Calculations on the (11-20) face of Al4CuIr (R-3m, No. 166) (4.1 Å film) with PBE yield an electron work function of 4.46 eV. With r2SCAN, we obtain for a (111) film of Sn (about 8 Å thick, with Ge for the outermost Sn) (remark: doubtful) an electron work function of 4.44 eV. Calculations on the (100) face of InAg (C2/m, No. 12) (14.4 Å film) with WC yield an electron work function of 4.13 eV. Calculations on phosphorus incorporated on the tellurium sublattice (next to 1 Nb and 2 W) in a sheet of WNbTe4 (under +3% of biaxial strain in its plane, 1 in 24) with PBE (remark: doubtful) yield an electron work function of 4.82 eV. Calculations on the (11-20) face of FeNi (P-6m2, No. 187) (7.4 Å film) with PBEsol yield an electron work function of 4.34 eV. Calculations on the (10-10) face of epsilon-tantalum(III) nitride (P-62m, No. 189) (10.6 Å film) with PBE yield an electron work function of 3.83 eV. Measurements on TaN (phase not stated) find a work function of 4.3 eV (film, approximate, gate metal). Calculations on the (110) face of ZnCuNi2 (Fm-3m, No. 225) (4.0 Å film) with PBEsol yield an electron work function of 4.89 eV. With PBEsol, we obtain for the (001) face of MoW2Si6 (C222, No. 21) (6.6 Å film) an electron work function of 4.36 eV. Calculations on the (10-10) face of alpha-ditantalum carbide (P-3m1, No. 164) (13.4 Å film) with optB86b-vdW yield an electron work function of 3.93 eV. With PBEsol, we obtain for a two-dimensional crystal of WNbS4 an electron work function of 5.91 eV. With r2SCAN, we obtain for the (10-11) face of Ti3O2 (R-3c, No. 167) (8.4 Å film) an electron work function of 2.83 eV. With PBEsol, we obtain for a (11-20) film of PdAu (about 8 Å thick) an electron work function of 5.19 eV.